I$_{5}$K$_{4}$Tl (space group I4/m, No. 87) by r²SCAN+rVV10 => distance between the nearest potassium and iodine atoms 3.49 Å, distance between the nearest thallium and iodine atoms 3.50 Å
BaVSeS2 (space group Amm2) by r2SCAN => distance between the nearest vanadium and sulfur atoms 2.33 Å, distance between the nearest vanadium and selenium atoms 2.55 Å, distance between the nearest barium and sulfur atoms 3.36 Å
SrRuAs2 (space group P4/nmm) by r2SCAN => distance between the nearest ruthenium and arsenic atoms 2.42 Å, As–As nearest-neighbor distance 2.88 Å, distance between the nearest strontium and arsenic atoms 3.20 Å
In$_{2}$La$_{3}$Zn (space group P4/mmm, No. 123) by r2SCAN => distance between the nearest lanthanum and zinc atoms 3.25 Å, distance between the nearest lanthanum and indium atoms 3.42 Å
Ag$_{3}$GeSr$_{4}$ (space group Pmm2, No. 25) by r2SCAN => distance between the nearest silver and germanium atoms 2.74 Å, Ag–Ag nearest-neighbor distance 2.82 Å, distance between the nearest strontium and silver atoms 3.22 Å, distance between the nearest strontium and germanium atoms 3.24 Å
O$_{12}$Y$_{4}$Zr$_{3}$ (space group P$\bar{1}$, No. 2) by r2SCAN => distance between the nearest zirconium and oxygen atoms 2.06 Å, distance between the nearest yttrium and oxygen atoms 2.18 Å
Br$_{8}$NaSbSn$_{2}$ (space group P2/m, No. 10) by r²SCAN+rVV10 => distance between the nearest antimony and bromine atoms 2.80 Å, distance between the nearest tin and bromine atoms 2.85 Å, distance between the nearest sodium and bromine atoms 2.90 Å
YTh3P4 (space group Pm-3m) by r2SCAN => distance between the nearest thorium and phosphorus atoms 2.92 Å, distance between the nearest yttrium and phosphorus atoms 2.92 Å
Ac$_{2}$BiK$_{3}$Se$_{6}$ (space group C2/m, No. 12) by r²SCAN+rVV10 => distance between the nearest bismuth and selenium atoms 2.99 Å, distance between the nearest actinium and selenium atoms 3.10 Å, distance between the nearest potassium and selenium atoms 3.30 Å
Fr4HfTe4 (space group I-42m) by r²SCAN+rVV10 => distance between the nearest hafnium and tellurium atoms 2.72 Å, distance between the nearest francium and tellurium atoms 3.92 Å
NbNi$_{4}$Pt (space group F$\bar{4}$3m, No. 216) by r2SCAN => Ni–Ni nearest-neighbor distance 2.34 Å, distance between the nearest niobium and nickel atoms 2.75 Å, distance between the nearest nickel and platinum atoms 2.75 Å
Ir$_{5}$Rh$_{4}$V$_{4}$ (space group I4/m, No. 87) by r2SCAN => distance between the nearest vanadium and rhodium atoms 2.57 Å, distance between the nearest vanadium and iridium atoms 2.63 Å
AuCuLa$_{2}$Rh (space group P2$_{1}$/m, No. 11) by r2SCAN => distance between the nearest rhodium and copper atoms 2.56 Å, distance between the nearest copper and gold atoms 2.68 Å, distance between the nearest lanthanum and rhodium atoms 2.84 Å
SiTbTi (space group P4/nmm, No. 129) by r2SCAN => distance between the nearest titanium and silicon atoms 2.70 Å, distance between the nearest terbium and silicon atoms 2.98 Å
Co$_{4}$RhS$_{8}$ (space group C2/m, No. 12) by r2SCAN => distance between the nearest cobalt and sulfur atoms 2.17 Å, distance between the nearest rhodium and sulfur atoms 2.38 Å
ordered Rb$_{0.375}$K$_{0.5}$Na$_{0.125}$Br (space group R$\bar{3}$m, No. 166) by r²SCAN+rVV10 => distance between the nearest sodium and bromine atoms 3.18 Å, distance between the nearest potassium and bromine atoms 3.24 Å, distance between the nearest rubidium and bromine atoms 3.36 Å